Computed values

- MnCaCl6 (space group C2, No. 5), neutral missing Cl atom (v_Cl) (site 2 of 3), 32-site supercell: r2SCAN total spin magnetic moment of the cell 13 μB, largest single-site spin moment (m_max) 3.663 μB
- (1 0 0)-oriented ZrCo2Ge2 surface (space group I4/mmm, No. 139), 3.8 Å thick film: HSE06 mean density of states in a window of roughly ±0.2 eV centred on E_F 0.331 states/eV per atom